| compound | space group | functional | density [g cm⁻³] | average nearest-neighbor distance ⟨dNN⟩ [Å] | unit cell dimension a [Å] | lattice parameter c [Å] | mean radius of the first coordination shell around the gallium site [Å] |
|---|---|---|---|---|---|---|---|
| Ga2Ta3 | P4/mbm | GGA-PBEsol | 14.02 | 2.547 | 6.827 | 3.468 | 2.432 |